Compound & Case & Theory & Remark & r‡(O-O), bond cleaved in the reaction [Å] & Lower bound on the imaginary-mode wavenumber of the transition state [cm-1] \\
\hline
free sheet of graphene & etch step O3(g) → O (on 2 C) + O2 (near the surface, with no covalent bond to it) (O3 breaking its O-O bond), 1.30 nm² cell & r2SCAN+rVV10 & its electronic state is in doubt & 1.49 & 393 \\